We ran HSE06 on Co3PdN [Pm-3m] and found that its magnetic moment per atom is 1.20 μ_B/atom.